| Formula | Space group | System | Functional | Remark | Surface energy [J/m2] |
|---|---|---|---|---|---|
| orthorhombic Ca2PtP(010) slab | #38 | thickness t = 8.6 Å | MS-B86bl | doubtful: it includes the strain energy of another functional's geometry | 0.81 |
| monoclinic Sc4Te4Se(110) slab | #12 | thickness t = 11.3 Å | HSE | doubtful: it includes the strain energy of another functional's geometry | 0.93 |
| orthorhombic Mg2SiO4(010) slab | #70 | thickness t = 11.6 Å | GGA-PBEsol | - | 0.91 |
| monoclinic Pd8SnSb2(100) slab | #12 | thickness t = 13.8 Å | BEEF-vdW | doubtful: it includes the strain energy of another functional's geometry | 0.88 |
| tetragonal TaGa2Al(100) slab | #139 | thickness t = 11.4 Å | HSE | doubtful: it includes the strain energy of another functional's geometry | 1.78 |
| tetragonal NiAlNO(101) slab | #129 | thickness t = 6.3 Å | PET-OMAD-S (machine-learned potential) | - | 0.81 |
| orthorhombic Zr3As2(100) slab | #62 | thickness t = 10.5 Å | r²SCAN | - | 1.59 |
| tetragonal Hf3Se(100) slab | #82 | thickness t = 10.8 Å | GGA-PBEsol | - | 1.93 |
| trigonal AuCu2Sn3(10-10) slab | #164 | thickness t = 10.9 Å | r²SCAN | - | 0.80 |
| rhombohedral FrNbF6(11-20) slab | #148 | thickness t = 12.2 Å | GGA-PBEsol | - | 0.07 |
| Y4BiTe3 | I4/mmm | (100) surface, 6.1 Å film | HSE12s | doubtful: it includes the strain energy of another functional's geometry | 0.34 |
| orthorhombic CaMg5Ag2(010) slab | #71 | thickness t = 4.3 Å | GGA-PBEsol | - | 0.83 |
| Co2NiAl3 | P4/mmm | (110) surface, 8.0 Å film | r2SCAN+rVV10 | - | 2.37 |
| tetragonal PrCu2Sn2(100) slab | #129 | thickness t = 6.6 Å | MACE-MPA-0 (machine-learned potential) | - | 0.87 |
| tetragonal WRh(110) slab | #123 | thickness t = 7.7 Å | GGA-PBEsol | - | 3.45 |
| tetragonal ZnSnBi2(110) slab | #122 | thickness t = 4.6 Å | HSE | doubtful: it includes the strain energy of another functional's geometry | 0.33 |